Calculated properties

At the r2SCAN meta-GGA level, LaY2Pd (P4/mmm) shows a volume per atom of 28.1 Å^3/atom.